r²SCAN run on Ni3Ta7O19 (P6_3/m, No. 176) finished: energy of formation = -2.62 eV per atom